Compound, Case, Method, Remark, "Log10 of the rate per bond in s⁻¹ (in equilibrium with the gas at 1 bar, 400 °C)", "Log10 of the rate per bond in s⁻¹ (in equilibrium with the gas at 1 bar, 900 °C)"
amorphous MgSiO3, "reaction Mg-O + H2O → Mg-OH + H-O of one molecule with one Mg-O bond, at one 1.99 Å bond picked as typical, with the attacked Mg bonded to 5 O, and the leaving O to 1 Si and 2 Mg at angles of 121° and 145° to the bond", transition-state theory on r2SCAN+rVV10, "not checked against measurements; a learned potential made the glass; other bonds change too; the search is unsure in glasses with a metal; rough, as the saddle's unstable mode wasn't resolved; the attacked bond doesn't fully break; the product is barely a minimum; no tunnelling or back reaction", 0.7, 2.5
borophosphosilicate glass with three B and two P to 14 Si (modelled as Si28B6P4O75), "reaction P-O + H2O → P-OH + H-O of one molecule with one P-O bond, at one 1.57 Å bond picked as typical, with the attacked P bonded to 4 O, and the leaving O to 1 P and 1 Si at an angle of 127° to the bond", transition-state theory on r2SCAN+rVV10, "not checked against measurements; the glass is a bond-switching model; other bonds change too; the highest of 3 saddles; the H passes by way of another atom; rough, as the saddle's unstable mode wasn't resolved; a higher saddle may lie on the way; no tunnelling or back reaction", -5.1, -0.9
vitreous Ta2O5, "reaction Ta-O + NH3 → Ta-NH2 + H-O of one molecule with one Ta-O bond, at a typical 2.07 Å bond making Ta–O–Ta angles of 106° and 106°, target Ta bonded to 6 O, leaving O to 3 Ta", transition-state theory on r2SCAN+rVV10, "not checked against measurements; a learned potential made the glass; other bonds change too; the search is unsure in glasses with a metal; rough, as the saddle's unstable mode wasn't resolved; the attacked bond doesn't fully break; a higher saddle may lie on the way; no tunnelling or back reaction", -8.9, -3.2
Si42C10O64 model of amorphous silicon oxycarbide containing 9 at.% carbon and no hydrogen, "reaction Si-C + NH3 → Si-NH2 + H-C of one molecule with one Si-C bond, for cleavage of one typical Si–C bond of length 1.89 Å, Si center bound to 3 O and 1 C, departing C bound to 4 Si, angles at C of 107°, 114° and 117° to the bond", transition-state theory on r2SCAN+rVV10, not checked against measurements; the glass is a bond-switching model; other bonds change too; no tunnelling or back reaction, -17.3, -8.0